trigonal ordered In0.5Al0.5P0.5Sb0.5 (space group P3m1)
functional: PET-MAD-S 1.6 (machine-learned potential)
lowest ω_opt(Γ) (< 0 if imaginary): 54.97 cm-1